{"compound": "CsHgNaTe2", "space_group": "I-4m2", "system": "(100) slab, 4.8 Å thick", "method": "DFT (PBEsol)", "electron affinity [eV]": 2.96}
{"compound": "ordered Mg0.5Hg0.5Se", "space_group": "Pna21", "system": "(100) slab, 11.1 Å thick", "method": "hybrid DFT (HSE06)", "ionization energy [eV]": 6.34}
{"compound": "ordered Cs0.5Rb1.5CuP", "space_group": "Pm", "system": "substitutional barium on the cesium site, 1 out of 4", "method": "r2SCAN+D3(BJ)", "remark": "doubtful: it includes the strain energy of another functional's geometry", "substitution energy [eV]": 0.12}
{"compound": "ordered Ga0.2Al0.8N", "space_group": "I4/m", "method": "DFT (PBEsol)", "bulk modulus [GPa]": 257}
{"compound": "AgIn2", "space_group": "Fm-3m", "system": "neutral Ag vacancy, 24-atom cell, Ag-rich", "method": "SOGGA", "remark": "doubtful: it includes the strain energy of another functional's geometry", "formation energy [eV]": 0.77}
{"compound": "Cu2In2MgS5", "space_group": "Cm", "method": "hybrid DFT (HSE06)", "computed band gap [eV]": 1.30}
{"compound": "Ba3O9PbTi2", "space_group": "P-3m1", "system": "neutral antisite lead on the titanium sublattice, 30-site supercell, all Δμ = 0 relative to the elemental phases", "method": "optB88-vdW", "remark": "doubtful: it includes the strain energy of another functional's geometry", "formation energy [eV]": 9.20}
{"compound": "Cu3FS3Te", "space_group": "R3m", "system": "neutral vacancy on the sulfur sublattice, 32-site supercell, all Δμ = 0 relative to the elemental phases", "method": "DFT (PBEsol)", "formation energy [eV]": 1.49}
{"compound": "Nb2CuSi2", "space_group": "Immm", "method": "vdW-DF3-opt1", "remark": "doubtful: it includes the strain energy of another functional's geometry", "formation energy [eV/atom]": -0.50}
{"compound": "FrLiMgTe2", "space_group": "I-4m2", "method": "PET-MAD-S 1.6 (machine-learned potential)", "elastic constant C44 [GPa]": 12.30, "Poisson's ratio (Hill average)": 0.210, "longitudinal speed of sound in a polycrystal [km/s]": 2.762, "transverse speed of sound in a polycrystal [km/s]": 1.674, "elastic Debye temperature [K]": 168.8}
{"compound": "bridgmanite (MgSiO3)", "space_group": "Pnma", "system": "Pb substituting for Si, 12.5% Pb", "method": "hybrid DFT (HSE06)", "lattice constant a [Å]": 5.025, "lattice constant b [Å]": 7.056, "lattice constant c [Å]": 4.840, "mean distance from the doped site to its 6 nearest neighbours [Å]": 2.063, "change in volume per atom [%]": 6.130}
{"compound": "AsO8Sc2V", "space_group": "I-4m2", "method": "DFT (r2SCAN)", "elastic constant C33 [GPa]": 344.9, "elastic constant C44 [GPa]": 57.88, "Poisson's ratio (Hill average)": 0.323, "longitudinal speed of sound in a polycrystal [km/s]": 7.859, "transverse speed of sound in a polycrystal [km/s]": 4.020, "elastic Debye temperature [K]": 590.2}
{"compound": "Ge2RuZr2", "space_group": "P4/mbm", "system": "(100) slab, 12.9 Å thick", "method": "DFT (r2SCAN)", "surface energy [J/m2]": 2.01}
{"compound": "ILaPt", "system": "substitutional sulfur on the iodine site in a sheet, 1 out of 8", "method": "DFT (r2SCAN)", "lattice constant a [Å]": 4.467, "height between the outermost atoms [Å]": 8.131, "mean distance from the doped site to its 3 nearest neighbours [Å]": 2.792, "change in area per atom [%]": 2.109}
{"compound": "Ba2Ta5Nb3O12", "space_group": "Fmmm", "method": "DFT (r2SCAN)", "formation energy [eV/atom]": -2.71}
{"compound": "SbScTe3", "space_group": "Pnma", "system": "(010) slab, 4.2 Å thick", "method": "BEEF-vdW", "computed band gap [eV]": 1.08}